Calculated properties

Within r²SCAN, Li3NbO4 (C2/m, monoclinic) (element: Li) is found to have a Li insertion capacity of 74 mAh/g.
Zr2WO7 (C2/c, monoclinic) was studied in the learned potential PET-MAD, at its own relaxed structure and not DFT's, where its V0 (MLIP-relaxed structure) equals 14.94 A^3/atom, its MLIP formation energy (MLIP-relaxed structures) equals -3.070 eV per atom and its ΔE_MLIP vs. competing phases (all phases MLIP-relaxed) equals 108 meV atom⁻¹.
Within r²SCAN, NiInC (Pm, monoclinic) is found to have a calculated density of 6.76 g/cc, an energy relative to competing phases of 82 meV atom⁻¹, a cohesive energy per atom of 4.95 eV per atom and a Fermi-level density of states of 0.37 per eV per atom.
Ba2Fe3IrAs4 (Ibam, orthorhombic) was studied in r²SCAN, where its enthalpy of formation equals -0.69 eV per atom.
Within r2SCAN+U, CuFeO2 (I-4m2, tetragonal) is found to have a calculated density of 4.43 g/cc. Measurements on CuFeO2 (delafossite, R-3m) find a density of 5.41 g/cm³ (natural mineral).
Within r2SCAN+rVV10, Pb3YbSn2S8 (10-2) (P1, triclinic) (remark: may be polar) is found to have a specific surface energy of 0.42 J/m2.
CoPdGe (P-62m) was studied in r²SCAN, where its volume equals 13.7 A^3/atom.
LaInGa2O6 (Pbca) was studied in r²SCAN, where its net magnetization equals 0.00 μB per atom.
Within r²SCAN, Cu2TiO4 (I41/amd, tetragonal) is found to have a net magnetization of 0.00 μB per atom.
Within r2SCAN+rVV10, TeSO (P-1, triclinic) is found to have a calculated E_gap of 1.33 eV.
Within r2SCAN+U+rVV10, CrC3O6 (Pnnn) is found to have a calculated density of 1.87 g/cc and an energy relative to competing phases of 118 meV atom⁻¹.
Within r2SCAN+rVV10, BiScSe3 (Pnma) is found to have a calculated density of 6.14 g/cc, an energy relative to competing phases of 61 meV atom⁻¹ and a cohesive energy per atom of 4.12 eV per atom.